Computed values

[DFT-r2SCAN] orthorhombic yttrium aluminum nitride Y2AlN3 (space group Immm), biaxially strained by +0.8% in the (010) plane: d_max from N to its first coordination shell = 2.468 Å, strain perpendicular to the (010) plane = -0.601 %
[DFT-r2SCAN] monoclinic scandium indium aluminum nitride Sc2InAlN4 (space group Pm), +1% uniaxial deformation along [010]: d_max from N to its first coordination shell = 2.209 Å, strain averaged over the two transverse directions = -0.425 %
[DFT-PBEsol] orthorhombic scandium gallium aluminum nitride ScGaAlN3 (space group Imm2): d_max from N to its first coordination shell = 2.185 Å
[r²SCAN+D3(BJ)] NSe (space group C2/c), at 0.5 GPa: d_max from N to its first coordination shell = 1.791 Å, relative volume variation = -3.191 %
[DFT-r2SCAN] monoclinic yttrium scandium aluminum nitride YScAl2N4 (space group C2/m), biaxially strained by +2.4% in the (010) plane: d_max from N to its first coordination shell = 2.617 Å, strain perpendicular to the (010) plane = -1.049 %
[DFT-r2SCAN] orthorhombic gallium aluminum nitride GaAl2N3 (space group Imm2), external pressure of 9 GPa: d_max from N to its first coordination shell = 1.935 Å, relative volume variation = -3.938 %
[DFT-r2SCAN] orthorhombic ordered Ga0.4Al0.6N (space group Imm2), external pressure of 20 GPa: d_max from N to its first coordination shell = 1.909 Å, relative volume variation = -7.894 %
[r²SCAN+rVV10] monoclinic AlBN2 (space group Pm), biaxially strained by +0.75% in the (100) plane: d_max from N to its first coordination shell = 1.618 Å, strain perpendicular to the (100) plane = -0.329 %
[DFT-r2SCAN] Ba2N2H (space group C2/c), -2% biaxial strain in the (001) plane: d_max from N to its first coordination shell = 1.278 Å, strain perpendicular to the (001) plane = 1.333 %
[DFT-HSE06] Sc2AlN3 (space group Immm), -0.5% uniaxial strain along [001]: d_max from N to its first coordination shell = 2.240 Å, strain averaged over the two transverse directions = 0.099 %
[DFT-r2SCAN] MgCN2 (space group Pnma), at 1.5 GPa: d_max from N to its first coordination shell = 1.229 Å, relative volume variation = -1.584 %
[rVV10] triclinic CH2N4 (space group P1), external pressure of 2 GPa: d_max from N to its first coordination shell = 1.367 Å, relative volume variation = -9.283 %
[DFT-r2SCAN] orthorhombic scandium indium aluminum nitride ScIn2AlN4 (space group Cmmm), -1% uniaxial deformation along [001]: d_max from N to its first coordination shell = 2.387 Å, strain averaged over the two transverse directions = 0.225 %
[DFT-r2SCAN] monoclinic ordered Ga0.5Al0.5N (space group Cm), +0.75% uniaxial deformation along [100]: d_max from N to its first coordination shell = 1.958 Å, strain averaged over the two transverse directions = -0.180 %
[r²SCAN+rVV10] monoclinic mercuric cyanamide (HgCN2) (space group P2_1/c), -1.2% uniaxial deformation along [001]: d_max from N to its first coordination shell = 1.280 Å, strain averaged over the two transverse directions = 0.283 %
[DFT-r2SCAN] Be2Al2Si2P5N (space group P1), -2.4% uniaxial strain along [100]: d_max from N to its first coordination shell = 2.009 Å, strain averaged over the two transverse directions = 0.485 %